WPt₂Cu (space group P4/mmm, no. 123) by rev-vdW-DF2 → theoretical energy band gap 0.00 eV
Y₃H₃I₂ClBr₃ (space group Cm, no. 8), on the lattice of Ac3H3I2ClBr3 by r2SCAN+D3(BJ) (remark: without LO-TO splitting) → maximum zone-center phonon frequency (no LO-TO splitting) 1097 cm⁻¹
Ba₂AuAs (space group R-3m, no. 166) by DFT (LDA) (remark: doubtful) → harmonic average of the effective mass of holes over crystal directions 0.588 m₀
Ru3AgNi2 (space group P3m1) by AM05 → V/N 13.0 A^3/atom
MgZnPbSnS₄ (space group P2/m, no. 10), +2.4% uniaxial strain along [010] by CHGNet 0.3.0 (machine-learned potential) → elastic strain energy 1.154 meV per atom, stress along the uniaxial loading direction (positive for tension) 0.722 GPa
CsAgSnCl₆ (space group P312, no. 149) by DFT-HSE06 → V/N 35.4 A^3/atom
CuIr₃ (space group Cmmm, no. 65), +2.4% uniaxial strain along [100] by DFT-r2SCAN → V/N 13.9 A^3/atom
YRhTe (space group F-43m, no. 216) by DFT-r2SCAN → effective mass of electrons 0.14 m₀
CsLiGeF₆ (space group P312, no. 149) by DFT-r2SCAN → static dielectric constant ε_0 5.2
ringwoodite (Mg₂SiO₄), -3.6% biaxial strain in the (001) plane by optB88-vdW → elastic strain energy 30.21 meV per atom, mean in-plane stress σ_∥ (positive = tensile) -15.20 GPa
BaSrZr₂O₆ (space group R3, no. 146) by r2SCAN+D3(BJ) (remark: doubtful) → harmonic average of the effective mass of holes over crystal directions 3.086 m₀
ScSI (space group R-3m, no. 166) by r2SCAN+D3(BJ) → harmonic average of the effective mass of holes over crystal directions 0.753 m₀
AlPd₃ (space group Pm-3m, no. 221) by HISS (remark: without LO-TO splitting) → maximum zone-center phonon frequency (no LO-TO splitting) 231 cm⁻¹
InB₃As₂SbP (space group Pm, no. 6) by WC → theoretical energy band gap 0.00 eV
YAg5 (space group F-43m) by DFT-r2SCAN → density of states within about 0.2 eV of the Fermi energy 0.562 states/eV per atom
LaAuGa (space group Imm2, no. 44) by r2SCAN-L (remark: doubtful: it includes the strain energy of another functional's geometry) → ΔH_f -0.85 eV atom⁻¹